First-principles data

ordered GeSe$_{0.75}$S$_{0.25}$ (P$\bar{1}$, triclinic), substitutional Ta impurity at the Ge site ($\mathrm{Ta_{Ge}}$), an ordered alloy, on the 2i site with 1 S + 2 Se neighbours at a mean 2.53 Å | DD-RSH-CAM | d$_{NN}$(Ta–S) at q = 0: 2.49 Å | magnitude of the Ta displacement from its lattice site for defect charge 0: 0.76 Å | d$_{NN}$(Ta–S) at q = -1: 2.48 Å | magnitude of the Ta displacement from its lattice site for defect charge -1: 0.77 Å | d$_{NN}$(Ta–S) at q = -2: 2.47 Å | magnitude of the Ta displacement from its lattice site for defect charge -2: 0.80 Å
ordered GeSe$_{0.25}$S$_{0.75}$ (P$\bar{1}$, triclinic), interstitial Ta atom ($\mathrm{Ta_{i}}$), an ordered alloy | hybrid DFT (HSE06) (remark: this charge state isn't settled) | d$_{NN}$(Ta–S) at q = +5: 2.36 Å | d$_{NN}$(Ta–S) at q = +4: 2.38 Å | d$_{NN}$(Ta–S) at q = +3: 2.47 Å | d$_{NN}$(Ta–S) at q = 0: 2.46 Å | d$_{NN}$(Ta–S) at q = -1: 2.49 Å | d$_{NN}$(Ta–S) at q = -2: 2.51 Å